Computed values

## hexagonal Ti5Si3 (pentatitanium trisilicide) (P6_3/mcm), sulfur trapped by the silicon vacancy, S neighboring 9 Ti and 2 Si, vacancy creation included, reference states: S2(g) for added S, elemental silicon for removed Si
PBEsol on rescaled r²SCAN geometries results
remark: not checked against measurements
solution energy (without zero-point energy): -1.67 eV
solution energy (with zero-point energy from r2SCAN): -1.64 eV

## cubic Mo3Si (trimolybdenum silicide) (Pm-3n), Cr at the Mo position
PBEsol on r²SCAN geometries results
remark: not checked against measurements
solution energy (against bulk Cr and bulk Mo): 0.24 eV

## cubic PtAl2 (platinum dialuminide) (Fm-3m), argon trapped by the platinum vacancy, 8 Al neighboring Ar, counting the cost of forming the Pt vacancy, chemical potentials from gas-phase Ar and elemental Pt
RPBE on rescaled r²SCAN geometries results
remark: not checked against measurements
solution energy (without zero-point energy): 6.42 eV
solution energy (with zero-point energy from r2SCAN): 6.44 eV

## cubic RuTi (Pm-3m), Zn at the Ru position
RPBE on r²SCAN geometries results
remark: not checked against measurements
solution energy (against bulk Zn and bulk Ru): 1.36 eV

## amorphous MgSiO3, one H2O molecule, at one cell's lowest site, centred 2.45 Å from the nearest atom of the undisturbed glass, closest contact H to O 1.81 Å
rev-vdW-DF2 on r²SCAN+rVV10 geometries results
remark: not checked against measurements; a learned potential made the glass; bonds of the glass change; for the intact gas, which may also react with the glass
solution energy (from the free gas, negative if bound): -1.31 eV

## trigonal V2N (divanadium nitride) (P-31m), carbon trapped by the nitrogen vacancy, ground-state N site, CN of C = 6 V, including the cost of creating the vacancy, C delivered from CH4 with H2 evolved, N to its elemental state
RPBE on rescaled r²SCAN geometries results
remark: not checked against measurements
solution energy (without zero-point energy): 2.27 eV
solution energy (with zero-point energy from r2SCAN): 1.75 eV